Computed values

[r2SCAN] Zn₂Ir₃Hf in Cmmm, No. 65: avg. Bader charge (Hf) = 1.85 e, avg. Bader charge (Ir) = -0.99 e, avg. Bader charge (Zn) = 0.55 e